DFT results

Within DFT (PBEsol), N substituting for O (site 2 of 3) in WO3 in P21/c (8.33% N) is found to have a total spin moment m_s of the cell of 1 Bohr magnetons.
The point defect Sc_Hf (site 3 of 3) in Co4Hf5Ni in P4/mmm (dopant: Sc, 10%) was studied in MS2 (remark: doubtful), where its total spin moment m_s of the cell equals 8.956 Bohr magnetons and its maximum local spin moment equals 1.372 Bohr magnetons.
The point defect Va_Si^{0} in β-trisilicon tetranitride (28-atom host supercell) was studied in DFT-LDA (remark: doubtful: the moment doesn't fit the electron count, so bands are partly filled on this k-mesh), where its total spin moment m_s of the cell equals 1.778 Bohr magnetons and its maximum local spin moment equals 0.604 Bohr magnetons.
The point defect C_N (next to 2 Ge) in Ge2LiN6NaSi2 in Cm (dopant: C, 5.56%) was studied in DFT (PBE), where its total spin moment m_s of the cell equals 1 Bohr magnetons and its maximum local spin moment equals 0.411 Bohr magnetons.
The point defect Si_Al in Al2LaO6Y in R32 (on 1 of 8 sublattice sites) was studied in DFT (PBEsol) (remark: doubtful), where its total spin moment m_s of the cell equals 0.387 Bohr magnetons and its maximum local spin moment equals 0.040 Bohr magnetons.
Within PBE+D3, the point defect Va_Mg^{0} in potassium magnesium hydride (KMgH3) in Pm-3m (40-atom host supercell) (remark: doubtful: the moment doesn't fit the electron count, so bands are partly filled on this k-mesh) is found to have a total spin moment m_s of the cell of 0.893 Bohr magnetons and a maximum local spin moment of 0.068 Bohr magnetons.
Within DFT (PBE), the point defect Va_As^{0} (site 1 of 2) in As2BiMg6Sb in C2 (30-atom host supercell) (remark: doubtful: the moment doesn't fit the electron count, so bands are partly filled on this k-mesh) is found to have a total spin moment m_s of the cell of 0.778 Bohr magnetons and a maximum local spin moment of 0.042 Bohr magnetons.
The point defect Sb_Te (site 1 of 2) in Cd2Mg2SeTe3 in C2 (dopant: Sb, 5.56%) was studied in r2SCAN meta-GGA, where its total spin moment m_s of the cell equals 1 Bohr magnetons and its maximum local spin moment equals 0.243 Bohr magnetons.
Within DFT (PBEsol), the point defect P_O (next to 2 Ti) in barium titanium oxide (BaTiO3) in Amm2 (on 1 of 18 sublattice sites) is found to have a total spin moment m_s of the cell of 1 Bohr magnetons and a maximum local spin moment of 0.321 Bohr magnetons.
Within DFT (PBE), N substituting for O (site 2 of 4) in CdZnW2O8 in P2 (6.25% N) is found to have a total spin moment m_s of the cell of 0.998 Bohr magnetons.
Within DFT (PBEsol), the point defect Cr_Pt in Cs2H6Pt in Fm-3m (on 1 of 4 sublattice sites) is found to have a total spin moment m_s of the cell of 2 Bohr magnetons and a maximum local spin moment of 1.948 Bohr magnetons.
Within PBE+D3(BJ), the point defect Ga_Si in alpha-hexacelsian (barium aluminum silicate) (on 1 of 6 sublattice sites) is found to have a total spin moment m_s of the cell of 1 Bohr magnetons and a maximum local spin moment of 0.448 Bohr magnetons.
Within r2SCAN meta-GGA, V substituting for Ti in TiSiO4 in I41md (25% V) is found to have a total spin moment m_s of the cell of 1 Bohr magnetons and a maximum local spin moment of 0.847 Bohr magnetons.
Within r2SCAN meta-GGA, F substituting for O in HfO2 in P42/nmc (under -3% of biaxial strain in the (001) plane, 12.5% F) (remark: doubtful) is found to have a total spin moment m_s of the cell of 0.192 Bohr magnetons and a maximum local spin moment of 0.045 Bohr magnetons.
The point defect Ga_Si (site 2 of 2) in LuNbO8Si2 in I-4m2 (on 1 of 6 sublattice sites) was studied in DFT (PBE) (remark: doubtful), where its total spin moment m_s of the cell equals 0.000 Bohr magnetons and its maximum local spin moment equals 0.000 Bohr magnetons.
Within DFT (PBE), a neutral F vacancy in rutile MgF2 in P42/mnm (24-atom cell) is found to have a total spin moment m_s of the cell of 1 Bohr magnetons and a maximum local spin moment of 0.021 Bohr magnetons.
The point defect Sb_Zr in F2SeZr in P4/mmm (on 1 of 8 sublattice sites) was studied in PBE+U (remark: doubtful), where its total spin moment m_s of the cell equals 0.046 Bohr magnetons and its maximum local spin moment equals 0.015 Bohr magnetons.
Within HSE06 hybrid DFT, the point defect Sb_Se (site 2 of 4) in Cd3Hg3S2Se4 in P3m1 (dopant: Sb, 25%) (remark: doubtful) is found to have a total spin moment m_s of the cell of 0.001 Bohr magnetons and a maximum local spin moment of 0.001 Bohr magnetons.
As substituting for S (site 1 of 4) in InGaSSe in P3m1 (8.33% As) was studied in PBE+D3(BJ) (remark: doubtful), where its total spin moment m_s of the cell equals 0.123 Bohr magnetons and its maximum local spin moment equals 0.025 Bohr magnetons.
The point defect Va_P^{0} in gallium(III) phosphide (GaP) (32-atom host supercell) was studied in DFT (PBE) (remark: doubtful), where its total spin moment m_s of the cell equals 0.330 Bohr magnetons and its maximum local spin moment equals 0.025 Bohr magnetons.
The point defect Ge_As in aluminium arsenide (AlAs) (on 1 of 27 sublattice sites) was studied in r2SCAN+rVV10 (remark: doubtful), where its total spin moment m_s of the cell equals 0.250 Bohr magnetons and its maximum local spin moment equals 0.044 Bohr magnetons.
A neutral Cd vacancy (site 2 of 2) in Cd2SeSO8 in Pm (24-atom cell) was studied in WC, where its total spin moment m_s of the cell equals 2 Bohr magnetons and its maximum local spin moment equals 0.435 Bohr magnetons.
The point defect Al_Ge (site 2 of 3) in Ge3N8Si3 in Pm (on 1 of 6 sublattice sites) was studied in PBE+D3(BJ) (remark: doubtful), where its total spin moment m_s of the cell equals 0.001 Bohr magnetons and its maximum local spin moment equals 0.000 Bohr magnetons.
The point defect C_N in rock salt aluminium nitride (dopant: C, 6.25%) was studied in DFT (PBE) (remark: doubtful), where its total spin moment m_s of the cell equals 0.341 Bohr magnetons and its maximum local spin moment equals 0.065 Bohr magnetons.